Ga₂NP (P3m1), (11-20) surface plane, 5.3 Å slab | GGA-PBEsol | surface energy per unit area 0.68 J m⁻²
BiSbTe₃ (R3m) | PBE+D3(BJ) | atomic volume 32.3 Å3/atom
EuIn₂Bi₂ intermetallic (P-3m1), (10-10) surface plane, 13.9 Å slab | r²SCAN | electron work function 4.05 eV
tantalum titanium silicide TaTi₃Si₄ (Pmmm), Zr_Ti defect (site 2 of 3), 1 of 12 replaced | GGA-PBEsol | substitution energy E_sub 0.15 eV
ordered Mo₀.₅W₀.₅Se₁.₅Te₀.₅, freestanding sheet | GGA-PBEsol (remark: doubtful) | EA 3.48 eV
Li₅PCl₂ (P2/m), V_Li⁰ defect (site 3 of 5), 32-atom supercell, elemental reference states | GGA-PBEsol | E_form 1.69 eV
hafnium nickel silicide HfNi₂Si₂ (I4/mmm), (100) surface plane, 7.4 Å slab | r²SCAN | density of states N(E) averaged over approximately E_F ± 0.2 eV 0.762 states/eV per atom
β-NbNO, (001) surface plane, 7.6 Å slab | PBE0@PBE | EA 4.22 eV
ZrTaMo intermetallic (Cmmm), (010) surface plane, 6.9 Å slab | GGA-PBE | surface energy per unit area 1.82 J m⁻²
platinum nickel silicide Pt₃NiSi₄ (P2₁/m) | SevenNet-0 (machine-learned potential) | compression modulus 161 GPa
SrIn₂ intermetallic (P6₃/mmc), (10-10) surface plane, 8.7 Å slab | GGA-PBEsol | surface energy per unit area 1.06 J m⁻²
scandium gallium aluminum oxide ScGa₂AlO₆ (R3), V_Ga⁰ defect (site 2 of 2), 40-atom supercell | GGA-PBE | total spin moment per cell 3 μ_B | maximum site-projected spin moment 0.428 μ_B
ordered Mg₀.₅Cd₀.₂₅Zn₀.₂₅O (Cm), (010) surface plane, 6.7 Å slab | WC | valence band maximum below the vacuum level 5.56 eV
Cu₃TaSe₃S (R3m) | GGA-PBEsol | maximum phonon frequency at Γ (simulation cell) 401.6 cm-1 | formation energy referenced to the P-43m phases of Cu₃TaSe₄ and Cu₃TaS₄ -2.924 meV/atom
SnGe2 (P-3m1), (10-11) surface, 3.5 Å film, hydrogen-capped | r²SCAN | valence band maximum below the vacuum level 4.61 eV
ZrO2 (P42/nmc) | DFT-LDA | calculated band gap 3.89 eV; vs measured: band gap 5.8 eV (tetragonal)